Simulation summary

| Crystal | System | Method | Nearest-neighbor Sb–O distance (3 O atoms) [Å] | k_stretch(Sb–O) for the 3 nearest O atoms [eV/Å²] | 4th to 6th shortest Sb–O interatomic distance [Å] | Radial spring constant between antimony and the 4th to 6th closest oxygen atoms [eV/Å²] |
|---|---|---|---|---|---|---|
| periclase (MgO) | point defect Sb_Mg, charge state -1 | HSE06 hybrid DFT | 2.17 | 6.5 | 2.57 | 1.9 |